Simulation summary

- monoclinic Sb2SiS5 [Cc]: r²SCAN+rVV10 net magnetic moment μ 0.00 μB per atom
- orthorhombic ZrV2O5 [Cmcm]: DFT-r2SCAN net magnetic moment μ 0.00 μB per atom
- monoclinic YGeO3 [Cc]: DFT-r2SCAN net magnetic moment μ 0.00 μB per atom
- tetragonal lanthanum antimonide [I41md]: DFT-r2SCAN net magnetic moment μ 0.00 μB per atom